- vacant O site in amorphous Ga–Zn oxide (Ga:Zn = 1:1): HISS + transition-state theory with r2SCAN prefactors (remark: a learned potential made the glass; not checked against measurements) SD over samples of the activation energy for defect diffusion (charge +2, 100–400 °C) 0.30 eV
- interstitial H in amorphous InGaZnO4 (cooled at 270 K/ps): HSE06 (relaxed in HSE06) + transition-state theory with r2SCAN prefactors (remark: a learned potential made the glass; the activation energy is too high, to judge by measurements) SD over samples of the activation energy for defect diffusion (charge +1, 100–400 °C) 0.21 eV